{"compound": "tetragonal intermetallic Ti₃WCu₂", "space_group": "P4/mmm", "method": "WC", "formation energy [eV/atom]": -0.07}
{"compound": "Ga5P3As2", "space_group": "C2", "system": "-2% biaxial strain in the (010) plane", "method": "PBEsol", "mean electron effective mass [m_e]": 0.30}
{"compound": "monoclinic SbAsTe₃", "space_group": "P2₁/m", "method": "PET-OMat-S+D3(BJ) (machine-learned potential)", "volume [Å³/atom]": 30.5}
{"compound": "tetragonal intermetallic Cu₅Zn₄Al", "space_group": "P4/mmm", "method": "r²SCAN", "density [g/cm³]": 8.043, "mean distance to the nearest neighbour [Å]": 2.533, "lattice constant a [Å]": 2.978, "lattice constant c [Å]": 14.11, "mean distance from the Al site to its 14 nearest neighbours [Å]": 2.707}
{"compound": "hexagonal molybdenum selenide MoSe₂", "space_group": "P6̄m2", "system": "P = 0.5 GPa", "method": "GFN1-xTB (tight binding)", "remark": "doubtful: it relaxed to a cell whose proportions differ from the given one's by over 8%", "mean electron effective mass [m_e]": 1.11, "observed": "MoSe2 (P63/mmc): electron mass 0.8 m_e (monolayer)"}
{"compound": "AgPSe", "space_group": "Pnma", "method": "PBEsol", "density of states within about 0.4 eV of the Fermi level [states/eV per atom]": 0.163}
{"compound": "tetragonal calcium manganese oxide Ca₅Mn₅O₁₃", "space_group": "P4/m", "method": "r²SCAN", "remark": "not the ground state", "formation energy [eV/atom]": -2.62}
{"compound": "orthorhombic intermetallic ZrVW", "space_group": "Imma", "system": "under uniaxial strain of +1.2% in the [001] direction", "method": "PET-MAD-S 1.6 (machine-learned potential)", "energy relative to the unstrained cell [meV/atom]": 1.137, "uniaxial stress, positive in tension [GPa]": 1.764}
{"compound": "Ti2ZrSiGe5", "space_group": "C2", "method": "SCAN+rVV10", "calculated band gap [eV]": 0.00}
{"compound": "tetragonal copper mercury tin sulfide Cu₂HgSnS₄", "space_group": "I4̄2m", "method": "PET-MAD-S 1.6 (machine-learned potential)", "volume [Å³/atom]": 21.3}
{"compound": "tetragonal intermetallic Fe₄RhPd₃", "space_group": "P4/mmm", "method": "HISS", "net magnetic moment [μB/atom]": 1.94}
{"compound": "monoclinic indium cobalt gallium fluoride InCoGaF₆", "space_group": "C2", "method": "r2SCAN+rVV10", "volume [Å³/atom]": 15.6}
{"compound": "orthorhombic Zr₂MnIr₂CuAl₂", "space_group": "Fmm2", "method": "MS-PBEl", "density of states within about 0.4 eV of the Fermi level [states/eV per atom]": 0.389}
{"compound": "MgMn3Se2Te2", "space_group": "P3m1", "system": "on the lattice of MgZn3Se2Te2", "method": "r²SCAN", "largest spin moment on one atom [μB]": 4.467}
{"compound": "orthorhombic Cd₃GeS₃Te", "space_group": "Amm2", "system": "keeping the Cd₃SnS₃Te lattice", "method": "WC", "calculated band gap [eV]": 0.00}
{"compound": "WSSe", "system": "two-dimensional crystal", "method": "Stillinger-Weber (force field)", "mean in-plane Young's modulus of the sheet [N/m]": 122.0}